DFT results

We ran HSE06 on r2SCAN geometries on an O atom (bonded to 1 Ga and 2 Zn; 3.28 Å from the defect) at an O vacancy holding one H (charge +1; as H on metal; the missing O was bonded to 3 Ga and 1 Zn; nearest metals Ga at 1.7 Å, Ga at 2.1 Å, Ga at 2.3 Å, Zn at 2.8 Å and Ga at 3.5 Å) in amorphous Ga-Zn-O with Ga:Zn = 5:1 (remark: such values missed their lab check; a learned potential made the glass) and found that its ¹⁷O quadrupolar coupling constant C_Q is 5.17 MHz.
We ran PBEsol on the Ruddlesden-Popper phase Ca₄Hf₃O₁₀ ((001) epilayer with 0% biaxial strain, sp. gr. P21/c) (remark: not checked against measurements; the Ruddlesden-Popper cell can't hold tilts that may lower it) and found that its wavenumber of the lowest-lying optic mode at the Brillouin-zone centre (34-atom cell, no LO–TO splitting) is 64 1/cm and its highest zone-centre optical phonon frequency in the 34-atom cell without LO-TO splitting is 783 1/cm.
When an O atom (bonded to 1 In, 1 Ga and 2 Zn; 2.82 Å from the defect) at interstitial H (charge +1; as a hydroxyl; nearest metals Ga at 2.6 Å, Ga at 2.6 Å, In at 2.7 Å, Zn at 2.8 Å and Ga at 2.8 Å) in amorphous InGaZnO_x (In/Ga/Zn molar ratio 2/3/1) is calculated with HSE06 on r2SCAN geometries (remark: such values missed their lab check; a learned potential made the glass; includes a lasting rearrangement of the glass), the ¹⁷O quadrupolar coupling constant C_Q is 2.55 MHz.
When an In atom (bonded to 6 O; 2.57 Å from the defect) at interstitial H (charge +1; as a hydroxyl; nearest metals In at 2.6 Å, In at 2.6 Å, In at 2.6 Å, Ga at 2.7 Å and In at 2.8 Å) in amorphous InGaZnO_x (In/Ga/Zn molar ratio 3/1/1) is calculated with HSE06 on r2SCAN geometries (remark: such values missed their lab check, which had only other elements; a learned potential made the glass; includes a lasting rearrangement of the glass), the ¹¹⁵In NQCC (C_Q) is 254 MHz.
When C on O's site near the interface of amorphous Al2O3 on β-Ga2O3(-201) (0.8 Å on the β-Ga₂O₃ side of interface 1) is calculated with HISS (remark: one site in one model; shallow levels aren't counted; the defect moves or rebonds away from this site; includes a wider rearrangement of the stack), the preferred charge state for Fermi level at VBM (β-Ga₂O₃) is 6 e and the most stable charge state q with Fermi level at the conduction-band minimum of β-Ga₂O₃ is -1 e.
We ran ωB97X-D3(BJ) on the gas-phase ligand-exchange TS for ZrF₄ + SiH₂I₂ → ZrF₃I + SiH₂FI (reaction path with spin multiplicity 1) and found that its distance between the Si and F atoms of the bond being made is 1.79 angstrom and its Mayer bond order of the developing silicon–fluorine bond is 0.60.
When SiH₃N(CH₃)₂ adsorbed on Si-terminated CoSi₂(111) precovered with 4.0 (Cp) per nm² (slab cell with a surface area of 1.49 nm²) is calculated with rev-vdW-DF2 (remark: this method missed its lab check on clean surfaces; an adsorbed state may be short-lived; the layer has a lower arrangement that the search missed; the clean surface's cell may differ in width; it binds differently on the clean surface), the E_ads − E_ads(clean surface), positive if weaker is 0.48 eV.
When a Ga atom (bonded to 4 O; 3.02 Å from the defect) at an O vacancy holding one H (charge +1; as H on metal; the missing O was bonded to 3 Ga; nearest metals Ga at 1.7 Å, Ga at 2.1 Å, Ga at 3.0 Å, Ga at 3.0 Å and Zn at 3.1 Å) in amorphous Ga-Zn-O with Ga:Zn = 2:1 is calculated with r2SCAN (remark: such values missed their lab check; a learned potential made the glass), the C_Q (e²qQ/h) of ⁷¹Ga is -13.7 MHz and the quadrupolar asymmetry is 0.18.
When an O atom (neighbours Ga at 2.01 Å (which has 5 O), Zn at 2.04 Å (4 O), In at 2.20 Å (4 O), In at 2.20 Å (5 O); 3.93 Å from the defect) at an O vacancy holding one H (charge 0; as H on metal; the missing O was bonded to 1 In and 2 Ga; nearest metals Ga at 1.8 Å, Ga at 2.0 Å, In at 2.4 Å, Zn at 3.3 Å and In at 3.6 Å) in amorphous InGaZnO_x (In/Ga/Zn molar ratio 1/3/2) is calculated with r2SCAN (remark: a learned potential made the glass; this form is never the stable one in HSE06), the local s spin magnetization inside the PAW sphere is 0.014 electrons and the p-electron spin moment of the atom within its PAW sphere is 0.099 electrons.
We ran HSE06 ΔSCF on r2SCAN+rVV10 geometries on a C atom (in C6H14N; bonded to 3 H and C; one of 4 alike) of the adsorbed product of the step SiH3(NiPr2) → SiH3* + NiPr2* on bare Ge(100), with buckled dimers (p(2×2)) (coverage 0.78 per nm²) (remark: its lab check passed, but had no case like this; the product may have lower forms) and found that its C 1s core-level binding energy (CLBE, from the surface's pre-adsorption vacuum level, aligned to one measured peak) is 289.21 eV.
When Cu GB diffusion in fcc Ir (along the Σ7 (321)[1̄11] symmetric tilt GB) is calculated with r2SCAN (remark: this method missed its lab check), the Q ∥ [1̄11] (incl. any defect formation) is 2.62 eV, the Q ∥ [14̄5] (incl. any defect formation) is 2.70 eV, the activation energy in the easiest direction minus the bulk value is -1.39 eV and the activation energy in the easiest direction minus the bulk value, plus the segregation energy is -1.56 eV.
We ran HSE06 on r2SCAN geometries on a Zn atom (bonded to 4 O; 2.42 Å from the defect) at interstitial H (charge -1; as a hydroxyl; nearest metals Zn at 2.3 Å, Zn at 2.4 Å, Ga at 2.6 Å, Zn at 2.6 Å and In at 3.0 Å) in amorphous InGaZnO_x (In/Ga/Zn molar ratio 1/3/6) (remark: such values missed their lab check; a learned potential made the glass; metals trap two of the electrons, and in HSE06 such forms are almost never as stable as charge +1; includes a lasting rearrangement of the glass) and found that its ⁶⁷Zn NQCC (C_Q) is -15.6 MHz.
We ran r2SCAN+rVV10 on an N atom (bonded to 2 C and Hf, and to Mg of the surface; one of 3 alike) of intact adsorbed Hf(NEtMe)4 on MgO(100) (clean surface) (surface coverage 0.71 nm⁻²) and found that its bond length d(N-C) is 1.46 angstrom, its bond length d(N-Hf) is 2.14 angstrom, its adsorbate–surface N–Mg bond length is 2.46 angstrom and its height relative to the topmost heavy atom of the surface before adsorption is 2.6 angstrom.
When an O atom (bonded to 3 Ga; to 2 Ga without the defect; 2.34 Å from the defect) at interstitial H (charge -1; as H on metal; nearest metals Ga at 1.6 Å, Ga at 1.6 Å, Ga at 2.5 Å, Ga at 3.1 Å and Ga at 3.3 Å) in amorphous InGaZnO_x (In/Ga/Zn molar ratio 1/4/1) is calculated with LAK on r2SCAN geometries (remark: such values missed their lab check; a learned potential made the glass; usually not the lowest form at this charge; includes a lasting rearrangement of the glass), the ¹⁷O quadrupolar coupling constant C_Q is 3.80 MHz.
We ran r2SCAN on r2SCAN+rVV10 geometries on the reaction In-O + HCl → In-Cl + H-O of one molecule with one In-O bond in amorphous InGaZnO4 (at one 2.12 Å bond picked for a low transition state, with the attacked In bonded to 6 O, and the leaving O to 1 Zn and 2 In at angles of 116° and 138° to the bond) (remark: the same calculation in r2SCAN+rVV10 missed its lab check on reaction energies; a learned potential made the glass; other bonds change too; the search is unsure in glasses with a metal; the molecule falls apart with no barrier) and found that its ΔE_rxn (vs. free molecule + empty glass, negative = favourable) is -0.02 eV.
When Ti diffusion along the coincidence interface of Ir(111) with Ti-terminated TiN(111) (surface cell ratio 16:13, misorientation 13.9°, ε1 = 0.8% and ε2 = 0.8% in TiN) is calculated with r2SCAN (remark: this method missed its lab check; an idealized interface; metastable, as the host can rebuild around the defect), the Q ∥ [1̄01] (incl. any defect formation) is 3.86 eV, the Q ∥ [12̄1] (incl. any defect formation) is 3.86 eV, the activation energy in the easiest direction minus the bulk value is -0.57 eV and the activation energy in the easiest direction minus the bulk value, plus the segregation energy is -0.39 eV.